DFT results

[r2SCAN meta-GGA] tungsten dioxide [Fm-3m, No. 225], (110) facet, 5.2-Å-thick slab: surface energy = 1.63 J/m2
[EAM (force field)] Fe-Pd-Ni compound Fe4Pd4Ni [I4/mmm, No. 139]: elastic stiffness coefficient c44 = 81.71 GPa, Voigt-Reuss-Hill Poisson ratio ν_VRH = 0.365, isotropic aggregate VP = 4.867 km s⁻¹, vt (polycrystal) = 2.244 km s⁻¹, Debye temperature from elastic constants = 319.3 K
[optB88-vdW] La-Pt-Cu compound La3PtCu [C2/m, No. 12]: calculated band-gap energy = 0.00 eV
[DFT (PBEsol)] scandium manganese carbide (Sc2MnC2) [C2/m, No. 12], (001) facet, 10.8-Å-thick slab: surface energy = 2.24 J/m2
[r2SCAN meta-GGA] Zn2Cd3SSe4 [Cm, No. 8], neutral V_Zn (site 1 of 2), 30-atom cell, chemical potentials of the pure elements: defect formation energy = 3.74 eV
[N12] chromium platinum phosphide (CrPt5P) [P4/mmm, No. 123]: near-Fermi-level density of states (DOS, window half-width ≈ 0.4 eV) = 0.731 states/eV per atom, spin polarisation near the Fermi level = 69.49 %, largest local magnetic moment (spin contribution) = 2.897 μB
[DFT-LDA] Mg2YAu [Cmcm], (100) surface, 10.9 Å film: near-Fermi-level density of states (DOS, window half-width ≈ 0.2 eV) = 0.713 states/eV per atom
[DFT (PBEsol)] Mn2Mg2TeSe3 [Fmm2, No. 42] (remark: not the ground state): mean separation ⟨d⟩ between selenium and its 4 closest neighbors = 2.549 Å